Q: What does RPBE ΔSCF on r²SCAN+rVV10 geometries give for a surface Co atom (bonded to 9 Co, and to Ti of the adsorbate; level with the adsorbate-free surface's top heavy atom; one of 2 alike) beside the adsorbed product of the step Ti(NMe2)4 → Ti(NMe2)3* + NMe2* on clean Co(0001) surface (surface coverage 1.19 nm⁻²) (remark: its lab check passed, but had no case like this; its calibration, in a metal, may not carry over; the product may have lower forms; about the mean of a spin-split line)?
A: The EB(Co 2p3/2) (EF = 0, calibrated to one experimental line) is 778.23 eV.